Simulation summary

1. 2H-AlN, Ga_Al–B_Al center, charge +1, spin 1/2, about C1 symmetry, nucleus: N with 4 Al at 1.87 to 1.90 Å, 2.9 Å from the atom with the most spin, the higher in isotropic coupling's size of 2 such: r²SCAN on HSE06 geometries (remark: in a test radical the isotropic part was over 25% off the all-electron value) isotropic ¹⁴N hyperfine coupling a 4.50 MHz, axial ¹⁴N hyperfine coupling b (A∥ = a + 2b) 2.53 MHz